First-principles data

Co3CuAl4 (Im-3m) by r2SCAN meta-GGA → volume 11.8 Å³/atom
MoO(PO4) (Cc) by r2SCAN+U → formation energy -2.25 eV/atom
VSeS (F4̄3m) by r2SCAN meta-GGA → density 4.57 g/cm³, cohesive energy 4.30 eV/atom, states at Fermi level 0.513 per eV per atom
Sc2MnAl3 (R-3m), (01-12) surface by r2SCAN meta-GGA → work function 3.84 eV
TiB₂ (I4₁/amd) by DFT (PBEsol) → shear modulus 278 GPa, Young's modulus 622 GPa [observed: TiB2 (P6/mmm): Young's modulus = 560 GPa (298 K); TiB2 (hexagonal, P6/mmm): shear modulus = 259 GPa (average shear modulus)]
Ag₂Ga₂AlO₆H (P2₁/m) by r2SCAN meta-GGA → magnetic moment 0.00 μB/atom
Ga₁₆In₇TlN₂₄ (Pm) by HSE06 hybrid DFT → formation energy -0.30 eV/atom
RbSbS₃ (P2₁), gap: HSE06, wavelength: 589, thickness: 500 by r2SCAN+rVV10 with independent particles and HSE06's gap, where absorption reaches 1 per μm (remark: by direct transitions alone, 0.19 eV above the indirect gap) → photon energy at which absorption reaches 1 per μm 2.68 eV